Formula  Space group  Case  Method  Remark  Result
amorphous In-Ga-Zn oxide (In:Ga:Zn = 10:1:1)  -  In atom (bonded to 6 O at 2.09 to 2.31 Å), defect-free, quenched sample 4  r²SCAN with semicore states  such values missed their lab check, which had only other elements; a learned potential made the glass  C_Q (e²qQ/h) of ¹¹⁵In -238 MHz
surface reaction SiFCH3* → SiCH3* + F* on the Ni-terminated δ-Ni2Si(100) surface (axes b < a < c)  -  -  harmonic transition-state theory on r²SCAN+rVV10//rev-vdW-DF2  the same calculation in rev-vdW-DF2 missed its lab check on barriers  log10 kf(200 °C) in s⁻¹ 3.1; log10 kf(300 °C) in s⁻¹ 4.9; log10 kf(400 °C) in s⁻¹ 6.2; base-10 logarithm of the per-site reverse rate constant in s⁻¹ at 300 °C and unit coverages 8.0
aqueous conversion of [In(CH3S)(H2O)5]²⁺ (distorted octahedral, singlet, ligand bound by 1 thiol S) to [In(CH3S)(H2O)6]²⁺ (pentagonal bipyramidal, singlet, ligand bound by 1 thiol S)  -  balanced by liquid water; ligand, in any protonation state: methanethiolate  PBE0-D3(BJ)/SMD//B3LYP-D4 with no outer waters  not checked against measurements  ΔG° at 25 °C 22.7 kJ mol⁻¹
initially bare monoclinic HfO2 (-111) surface after exchanging 5.3 O nm⁻² for 2 Br apiece  -  1.31 nm² supercell  RPBE//r²SCAN+rVV10  a rebuilt layer, which a real surface needn't reach  vacuum level shift relative to the unmodified surface, referenced to the electrostatic potential deep in the slab 1.55 eV
hydrogenated amorphous silicon carbonitride (a-SiCN:H, 39 at.% H, Si36N22C28H54 cell)  -  reaction Si-H + H2O → Si-OH + H2 of one molecule with one Si-H bond, r(Si–H) = 1.49 Å, one bond selected for low ETS, attacked Si CN = 1 (H) + 2 (N) + 1 (C), leaving H CN = 1 (Si)  transition-state theory on r²SCAN+rVV10  not checked against measurements; the glass is a bond-switching model; other bonds change too; rough, as the saddle's unstable mode wasn't resolved; no tunnelling or back reaction  log10 of the pre-exponential factor in s⁻¹ at 900 °C, including the zero-point contribution 11.0
Lu3Ni6Si2  Im-3m  r2SCAN structure  r²SCAN + Boltzmann transport with a constant mean free path  this method missed its lab check; the bands' parts of the mean Hall coefficient nearly cancel, so unequal scattering could change even its sign  apparent carrier conc. n_Hall at 295 K (from magnitude of avg. RH) 0.468 ×10²² cm⁻³; μ_Hall/ℓ (T = 295 K, MFP ℓ in nm) 2.62 cm² V⁻¹ s⁻¹
the gas-phase dissociative ionization e⁻ + Mo(CO)(NH3) → Mo(NH3) + CO⁺ + 2 e⁻  -  -  r²SCAN-D4//ωB97X-D3(BJ)  not checked against measurements; a ground state's spin is unsure  thermodynamic threshold (T = 0 K) 15.40 eV
(11-26) symmetric tilt boundary about the [1-100] axis in hexagonal close-packed Ti  -  -  r2SCAN  not checked against measurements  ideal brittle fracture energy of the perfect lattice on the GB planes 4.31 J m-2